Compound & Space group & System & Functional & Remark & Result \\
\hline
tetragonal Li2BaSe2 & I4/mmm, tetragonal & - & DFT (r2SCAN) & - & calculated smallest direct gap 2.07 eV \\
(210) orthorhombic MoRhP surface & Pnma, orthorhombic & - & DFT (r2SCAN) & - & adsorption energy of intact N2 (r²SCAN) -0.86 eV \\
monoclinic CaZrGe2O7 & C2, monoclinic & - & DFT (r2SCAN) & - & crystal elongation from the Wulff construction 1.069 \\
triclinic Pt3Ge4IrSe4 & P1, triclinic & - & r²SCAN+rVV10 & - & volume per atom 18.2 Å³/atom \\
Ba2Ag2Se3 & C2/m & - & an optimally tuned hybrid (PBE-based, with a spin-orbit correction) & - & calculated energy difference ΔEg between the smallest direct and fundamental band gaps using the optimally tuned (OT) hybrid 0.00 eV \\
chalcopyrite CuGaTe2 & I-42d & (110) surface & r²SCAN+rVV10 & - & EA (semi-local DFT) 3.98 eV; semi-local DFT ionization potential (IP) 4.76 eV \\
monoclinic MnIn31Te16S32 & Cm, monoclinic & - & r²SCAN+rVV10 & the magnetic order is undecided & magnetic moment 0.05 Bohr magnetons per atom \\
V3CAs & Cmcm & - & DFT (r2SCAN) & - & mass density 6.65 g/cm3; formation energy with respect to competing phases 23 meV atom⁻¹; E_coh per atom 5.50 eV atom⁻¹; density of states at the Fermi level 0.66 per eV per atom \\